formula; symmetry; case; functional; incompressibility [GPa]
CaBePCl; P-3m1; -; r2SCAN+rVV10; 37
CsUOCl4; P4/m; -; r²SCAN; 20
Ni2FeAl; Fm-3m; -; r²SCAN; 182
spinel ZnCo2O4; -; -; r2SCAN+U; 229
YSc4N5; I4/mmm; -; r²SCAN; 198
GdPt3B2; P6/mmm; -; r²SCAN; 222
Ir2GeSi; P21/m; -; r²SCAN; 200
PbMgGe2O6; C2/c; -; r2SCAN+rVV10; 110
LuAgSn; P63mc; -; r²SCAN; 81
Pt6Ge; P4/mmm; spin-unpolarized; r²SCAN; 232
WCo3B4; Pm; -; r²SCAN; 282
ErPtSn; P-62m; -; PBE; 112
K2NaBi; P63/mmc; -; r2SCAN+rVV10; 15
HfGeF8; C2/c; -; r2SCAN+rVV10; 82
Rb2Tl8S5; I422; -; r2SCAN+rVV10; 22
VReGa8; Pm-3m; -; r²SCAN; 102
Al3CrO6; R32; -; r2SCAN+U; 250
EuCo2P2; I4/mmm; -; PBE; 91
LaEu2UN4; Fmm2; -; r²SCAN; 121
LiBiCl4; I41/a; -; r²SCAN; 40
Ba2La2Rh7; P-3m1; -; r²SCAN; 65
Ta5ReRu4; R-3m; -; PBE; 250
KAlGe3O8; P42/m; -; r2SCAN+rVV10; 175
YThW2N6; Imm2; -; r²SCAN; 271